- Co3NiAl4 in P4/mmm, neutral Ni vacancy, 32-atom cell: DFT (r2SCAN) (remark: doubtful) density of states within about 0.4 eV of the Fermi level 0.337 states/eV per atom, spin polarisation near the Fermi level 13.06 %, net spin moment of the cell 1.839 μB, largest spin moment on one atom 0.769 μB
- Ti4MoAl3 in P4/mmm, No. 123, neutral Al-on-Mo antisite (AlMo), 32-atom cell: DFT (PBEsol) density of states within about 0.4 eV of the Fermi level 0.821 states/eV per atom
- ZrVGe in I4/mmm, No. 139, Hf at the vanadium position (Hf_{V}), 1 in 10: DFT (PBEsol) density of states within about 0.4 eV of the Fermi level 0.631 states/eV per atom
- NbRuFePt in Pmmm, No. 47, neutral Nb-on-Ru antisite (NbRu), 32-atom cell: r²SCAN-L density of states within about 0.4 eV of the Fermi level 0.742 states/eV per atom, spin polarisation near the Fermi level -19.26 %, net spin moment of the cell 17.73 μB, largest spin moment on one atom 2.471 μB
- SrRh6Ge3Si in P-6m2, No. 187: DFT (r2SCAN) density of states within about 0.4 eV of the Fermi level 0.383 states/eV per atom
- TiFe4Au in F-43m, neutral Ti vacancy, 24-atom cell: TASK (remark: doubtful) density of states within about 0.4 eV of the Fermi level 0.559 states/eV per atom, spin polarisation near the Fermi level -65.37 %, net spin moment of the cell 38.23 μB, largest spin moment on one atom 2.725 μB
- Co3Si in P6_3/mmc, No. 194, Ag at the Si position (AgSi), 1 in 6: DFT (r2SCAN) (remark: doubtful: the cells may be in different spin or electronic states, so their differences needn't come from the stated change) density of states within about 0.4 eV of the Fermi level 0.934 states/eV per atom
- Ca6Au5Cu in Cmmm, neutral Cu interstitial, 36-atom cell: HSE12s density of states within about 0.4 eV of the Fermi level 0.557 states/eV per atom
- Fe4CoNi11 in P4/mmm, No. 123, Cu at the Fe position (CuFe) (site 3 of 3), 25% Cu: DFT (PBEsol) density of states within about 0.4 eV of the Fermi level 0.900 states/eV per atom, spin polarisation near the Fermi level -56.15 %, net spin moment of the cell 16.61 μB, largest spin moment on one atom 2.840 μB
- MnFe6Co7 in P2/m, No. 10: HISS density of states within about 0.4 eV of the Fermi level 0.257 states/eV per atom, spin polarisation near the Fermi level -20.52 %, largest spin moment on one atom 3.764 μB
- Mg3Zn2Sn in P4/mmm, No. 123, neutral vacancy on the Zn sublattice (VZn), 54-atom cell: DFT (PBEsol) (remark: doubtful) density of states within about 0.4 eV of the Fermi level 0.339 states/eV per atom
- L10 TiAl, Ag at the Ti position (AgTi), 1 in 16: DFT (PBEsol) density of states within about 0.4 eV of the Fermi level 0.869 states/eV per atom
- RhAuCuZn in F-43m, No. 216, neutral vacancy on the Rh sublattice (VRh), 32-atom cell: TASK density of states within about 0.4 eV of the Fermi level 0.297 states/eV per atom
- Zr4Co7Ge6 in Im-3m, No. 229, Sn at the Ge position (SnGe), 1 in 12: DFT (r2SCAN) density of states within about 0.4 eV of the Fermi level 0.539 states/eV per atom
- Ca2Pd3Zn in R-3m, No. 166, neutral vacancy on the Zn sublattice (VZn), 24-atom cell: hybrid DFT (HSE06) density of states within about 0.4 eV of the Fermi level 0.286 states/eV per atom
- ZrNiBi in Pmma, No. 51: DFT-LDA density of states within about 0.4 eV of the Fermi level 0.684 states/eV per atom
- HfScMn4Al8 in P4/mmm, No. 123: MS1 density of states within about 0.4 eV of the Fermi level 0.521 states/eV per atom, spin polarisation near the Fermi level -11.14 %, largest spin moment on one atom 2.559 μB
- IrRh in R-3m, No. 166, neutral vacancy on the Rh sublattice (VRh), 32-atom cell: r²SCAN+D3(BJ)-ATM density of states within about 0.4 eV of the Fermi level 1.116 states/eV per atom
- Mn2CoGa in F-43m, No. 216, vanadium at the Co position, 1 in 8: r²SCAN+rVV10 (remark: doubtful: the average over energy may be far from the value at the Fermi level itself, and can even change the other way) density of states within about 0.4 eV of the Fermi level 0.403 states/eV per atom, spin polarisation near the Fermi level 9.15 %
- ZrPd6In in P4/mmm, Nb substituting for Zr, 1 in 4: r²SCAN-L (remark: doubtful: the average over energy may be far from the value at the Fermi level itself, and can even change the other way) density of states within about 0.4 eV of the Fermi level 0.340 states/eV per atom
- TiMo3S7Se in Pm, No. 6, neutral S-on-Mo antisite (SMo) (next to 5 S and 1 Se), 24-atom cell: HSE06+D3(BJ) density of states within about 0.4 eV of the Fermi level 0.232 states/eV per atom
- Sr8PtBi5 in I-4, neutral Pt interstitial, 28-atom cell: DFT (r2SCAN) density of states within about 0.4 eV of the Fermi level 0.231 states/eV per atom
- Fe4NiGa2 in R-3m, No. 166, neutral Ni-on-Fe antisite (NiFe) (next to 7 Fe, 4 Ga and 3 Ni), 28-atom cell: r²SCAN+rVV10 density of states within about 0.4 eV of the Fermi level 0.555 states/eV per atom, spin polarisation near the Fermi level -31.35 %, net spin moment of the cell 38.86 μB, largest spin moment on one atom 2.783 μB
- NiAu2In in P4/mmm, No. 123, neutral Ni-on-In antisite (NiIn), 32-atom cell: DFT (r2SCAN) density of states within about 0.4 eV of the Fermi level 0.500 states/eV per atom
- YbCu2 in P6_3/mmc, No. 194: SG4 density of states within about 0.4 eV of the Fermi level 0.479 states/eV per atom
- Sr2Cu4SnGe3 in P-4m2, No. 115, neutral Cu-on-Sn antisite (CuSn), 40-atom cell: DFT-LDA density of states within about 0.4 eV of the Fermi level 0.412 states/eV per atom
- Ti3Cu4Si2 in P-62m, No. 189: DFT (r2SCAN) density of states within about 0.4 eV of the Fermi level 0.473 states/eV per atom
- YIrBi in P31m, No. 157, Sc at the Y position (ScY), 1 in 9: DFT (r2SCAN) density of states within about 0.4 eV of the Fermi level 0.425 states/eV per atom
- Si2C in Cm, No. 8, N at the C position (NC) (site 3 of 4), 25% N: DFT-LDA density of states within about 0.4 eV of the Fermi level 0.131 states/eV per atom
- AgGeSiP3 in Cm, No. 8, Fe at the Ge position (FeGe), 16.7% Fe: DFT (PBEsol) density of states within about 0.4 eV of the Fermi level 0.205 states/eV per atom, spin polarisation near the Fermi level -1.94 %, net spin moment of the cell 1.149 μB, largest spin moment on one atom 0.800 μB
- Hf2Zr2NbS10 in P-3m1, No. 164, neutral S-on-Hf antisite (SHf), 45-atom cell: r²SCAN+D3(BJ) density of states within about 0.4 eV of the Fermi level 0.191 states/eV per atom
- Sr3Ag9In2 in C2/m, No. 12: r²SCAN+SOC density of states within about 0.4 eV of the Fermi level 0.406 states/eV per atom